r2SCAN run on tetragonal Mg2MnPd6 (No. 136) finished: mean Bader charge (Mg) = 1.60 e, mean Bader charge (Mn) = 0.80 e, mean Bader charge (Pd) = -0.67 e